Simulation summary

Cr2 Sc1 Te4(001) surface (No. 12), film 12.2 angstroms in thickness
functional: DFT-r2SCAN
mean NN distance: 2.709 angstrom
height difference between the highest and lowest nuclei in the film: 11.93 angstrom
separation of the closest pair of atoms: 2.618 angstrom